DFT results

Task: estimate the r²SCAN result for potassium aurate(III) [I41/a].
Answer: volumetric mass density 6.92 g/cm^3, energy above the lowest-energy combination of other phases 84 meV atom⁻¹ and cohesive energy 3.32 eV/atom
When KAuO2 (Pmmm) is measured, the density is 7.06 g/cm³ (X-ray powder diffraction).

Task: estimate the GGA-PBE result for NiS3 [P21].
Answer: volumetric mass density 2.59 g/cm^3, energy above the lowest-energy combination of other phases 33 meV atom⁻¹ and cohesive energy 3.68 eV/atom